At the PBEsol level, Si₂TiV [Pmm2] shows a volume of 14 Å³ per atom.

According to PBE, AlGa₃In₃N₈Y [Pm] has a mean distance from In to its 4 nearest neighbours of 2.159 Å and a mean distance from Y to its 4 nearest neighbours of 2.214 Å.